Within r2SCAN, Cl occupying the oxygen site in a-InGaZnO4 cooled from the melt at 3 K/ps (originally fourfold-coordinated O site, 2.02 Å to Zn, 2.07 Å to In, 2.10 Å to Zn, 2.12 Å to In) (remark: a learned potential made the glass; not checked against measurements; one site in one model; the ion has left its site, so it's more like an interstitial near a neutral vacancy; includes a lasting rearrangement of the glass; in a larger cell the conduction band may take its electrons) is found to have a trap depth Ec − Et (1+/1−) of -0.90 eV.